Computed values

When a short-circuited thin-film capacitor of (001)-oriented P4mm PbTiO₃ contacted by the SrO planes of two SrRuO₃(001) electrodes (17 cation planes thick, ending in TiO2, cubic perovskite SrRuO3 strained to fit the film, abrupt single-domain model, with Sn in place of all the outermost cations at its top interface, polarized away from the top interface, at the interface that the polarization points away from) is calculated with r2SCAN+rVV10 (remark: not checked against measurements), the interfacial Sn–O contact density (Sn in the film, O in the electrode) is 6.6 per nm², the d_min(Sn_film–O_electrode) is 2.34 Å, the interatomic distance averaged over Sn(film)···O(electrode) contacts is 2.34 Å, the interfacial O–Sr contact density (O in the film, Sr in the electrode) is 26.6 per nm², the d_min(O_film–Sr_electrode) is 2.62 Å and the interatomic distance averaged over O(film)···Sr(electrode) contacts is 2.62 Å.